* a-InGaZnO (In:Ga:Zn = 2:1:3), O atom (bonded to 2 In, 1 Ga and 1 Zn; 3.02 Å from the defect) at an O vacancy (charge 0; the missing O was bonded to 1 In, 2 Ga and 1 Zn; nearest metals Ga at 1.5 Å, In at 1.9 Å, Zn at 2.0 Å, Ga at 2.4 Å and In at 3.2 Å): LAK on r2SCAN geometries (remark: such values missed their lab check; a learned potential made the glass) ¹⁷O NMR quadrupolar coupling parameter C_Q 2.59 MHz
* InGaZnO4 (amorphous), O atom (bonded to 2 In and 2 Ga at 1.98 to 2.22 Å), melt-quench model no. 4, without defects: r²SCAN (remark: such values missed their lab check; a learned potential made the glass; the sign means little, as η is near 1) ¹⁷O NMR quadrupolar coupling parameter C_Q -1.23 MHz, quadrupole asymmetry parameter η 0.99
* a-GaZnO (Ga:Zn = 5:1), O atom (bonded to 1 Ga and 2 Zn at 1.80 to 1.97 Å), melt-quench model no. 1, without defects: HSE06 on r2SCAN geometries (remark: such values missed their lab check; a learned potential made the glass) ¹⁷O NMR quadrupolar coupling parameter C_Q 4.67 MHz
* a-InGaZnO (In:Ga:Zn = 5:1:6), O atom (bonded to 2 In, 1 Ga and 1 Zn; 2.49 Å from the defect) at an O vacancy (charge +2; the missing O was bonded to 1 In, 1 Ga and 2 Zn; nearest metals Zn at 2.0 Å, Ga at 2.1 Å, In at 2.3 Å, Zn at 2.8 Å and Zn at 3.0 Å): LAK on r2SCAN geometries (remark: such values missed their lab check; a learned potential made the glass) ¹⁷O NMR quadrupolar coupling parameter C_Q -2.83 MHz
* a-GaZnO (Ga:Zn = 2:1), O atom (bonded to 2 Ga and 1 Zn; 2.97 Å from the defect) at an O vacancy holding one H (charge +1; as H on metal; the missing O was bonded to 2 Ga and 1 Zn; nearest metals Ga at 1.8 Å, Zn at 2.2 Å, Ga at 2.8 Å, Ga at 3.1 Å and Ga at 3.3 Å): HSE06 on r2SCAN geometries (remark: such values missed their lab check; a learned potential made the glass) ¹⁷O NMR quadrupolar coupling parameter C_Q 4.33 MHz
* a-InGaZnO (In:Ga:Zn = 1:1:4), O atom (bonded to 1 In, 1 Ga and 2 Zn; 2.99 Å from the defect) at an O vacancy holding one H (charge -1; as H on metal; the missing O was bonded to 1 In, 1 Ga and 1 Zn; nearest metals Ga at 2.0 Å, In at 2.1 Å, Zn at 2.4 Å, In at 3.2 Å and Zn at 3.5 Å): LAK on r2SCAN geometries (remark: such values missed their lab check; a learned potential made the glass; it may ionize in a larger cell; metals trap two of the electrons, and in HSE06 such forms are almost never as stable as charge +1) ¹⁷O NMR quadrupolar coupling parameter C_Q -1.85 MHz
* a-InGaZnO (In:Ga:Zn = 1:2:1), O atom (neighbours Ga at 1.88 Å (which has 4 O), Ga at 1.92 Å (5 O), Ga at 1.93 Å (4 O), Zn at 2.30 Å (5 O); 2.41 Å from the defect) at interstitial H (charge -1; as H on metal; nearest metals Ga at 1.7 Å, Zn at 1.7 Å, Ga at 2.5 Å, Zn at 2.7 Å and Ga at 3.0 Å): HSE06 on r2SCAN geometries (remark: such values missed their lab check; a learned potential made the glass; usually not the lowest form at this charge; includes a lasting rearrangement of the glass) ¹⁷O NMR quadrupolar coupling parameter C_Q 4.26 MHz, quadrupole asymmetry parameter η 0.32
* a-InGaZnO (In:Ga:Zn = 2:2:1), O atom (bonded to 3 In; to 3 In and 1 Zn without the defect; 3.31 Å from the defect) at interstitial H (charge -1; as a hydroxyl; nearest metals Zn at 2.5 Å, In at 2.7 Å, Zn at 2.7 Å, In at 3.0 Å and Ga at 3.1 Å): r²SCAN (remark: such values missed their lab check; a learned potential made the glass; metals trap two of the electrons, and in HSE06 such forms are almost never as stable as charge +1) ¹⁷O NMR quadrupolar coupling parameter C_Q 4.80 MHz, quadrupole asymmetry parameter η 0.68
* a-InGaZnO (In:Ga:Zn = 3:1:2), O atom (bonded to 1 In, 1 Ga and 2 Zn at 1.95 to 2.24 Å), melt-quench model no. 2, without defects: LAK on r2SCAN geometries (remark: such values missed their lab check; a learned potential made the glass) ¹⁷O NMR quadrupolar coupling parameter C_Q 1.42 MHz
* amorphous In-Ga oxide (In:Ga = 1:5), O atom (bonded to 3 Ga at 1.85 to 1.92 Å), defect-free, quenched sample 1: HSE06 on r2SCAN geometries (remark: such values missed their lab check; a learned potential made the glass) ¹⁷O NMR quadrupolar coupling parameter C_Q 4.81 MHz
* a-InGaZnO (In:Ga:Zn = 5:1:3), O atom (bonded to 4 In at 2.16 to 2.35 Å), melt-quench model no. 1, without defects: LAK on r2SCAN geometries (remark: such values missed their lab check; a learned potential made the glass) ¹⁷O NMR quadrupolar coupling parameter C_Q -2.21 MHz
* a-InZnO (In:Zn = 1:3), O atom (bonded to 1 In and 3 Zn at 1.94 to 2.13 Å), melt-quench model no. 1, without defects: HSE06 on r2SCAN geometries (remark: such values missed their lab check; a learned potential made the glass) ¹⁷O NMR quadrupolar coupling parameter C_Q -1.37 MHz
* a-InGaZnO (In:Ga:Zn = 10:1:1), O atom (bonded to 2 In and 1 Ga; 3.02 Å from the defect) at interstitial H (charge -1; as a hydroxyl; nearest metals In at 2.6 Å, In at 2.6 Å, In at 2.8 Å, In at 2.9 Å and In at 3.0 Å): r²SCAN (remark: such values missed their lab check; a learned potential made the glass; it may ionize in a larger cell; metals trap two of the electrons, and in HSE06 such forms are almost never as stable as charge +1; includes a lasting rearrangement of the glass) ¹⁷O NMR quadrupolar coupling parameter C_Q 3.62 MHz, quadrupole asymmetry parameter η 0.16
* a-InGaO (In:Ga = 1:1), O atom (bonded to 3 In and 1 Ga; to 2 In and 1 Ga without the defect; 2.48 Å from the defect) at an O vacancy (charge +2; the missing O was bonded to 2 In and 1 Ga; nearest metals In at 2.1 Å, Ga at 2.5 Å, In at 2.6 Å, In at 3.2 Å and In at 3.3 Å): r²SCAN (remark: such values missed their lab check; a learned potential made the glass; includes a lasting rearrangement of the glass) ¹⁷O NMR quadrupolar coupling parameter C_Q 3.62 MHz, quadrupole asymmetry parameter η 0.32
* a-InGaO (In:Ga = 1:2), O atom (bonded to 1 In and 2 Ga; 2.90 Å from the defect) at interstitial H (charge +1; as a hydroxyl; nearest metals Ga at 2.5 Å, In at 2.6 Å, In at 2.6 Å, In at 2.9 Å and In at 2.9 Å): LAK on r2SCAN geometries (remark: such values missed their lab check; a learned potential made the glass; includes a lasting rearrangement of the glass) ¹⁷O NMR quadrupolar coupling parameter C_Q 4.73 MHz
* a-InGaO (In:Ga = 2:1), O atom (bonded to 2 In and 1 Ga; 2.21 Å from the defect) at an O vacancy (charge 0; the missing O was bonded to 2 In and 1 Ga; nearest metals In at 1.5 Å, In at 1.8 Å, Ga at 1.9 Å, Ga at 3.5 Å and In at 3.6 Å): LAK on r2SCAN geometries (remark: such values missed their lab check; a learned potential made the glass) ¹⁷O NMR quadrupolar coupling parameter C_Q -3.32 MHz